DFT results

Within LDA, Pt2Ag [Cmmm] (remark: doubtful: it includes the strain energy of another functional's geometry) is found to have a configurational energy (I4/mmm ordering taken as zero) of 25.03 meV per atom.

Within PET-OMat-S (machine-learned potential), TiMo3Co8 [P3m1] (remark: without LO-TO splitting) is found to have a highest optical phonon frequency at Γ of 385 cm-1.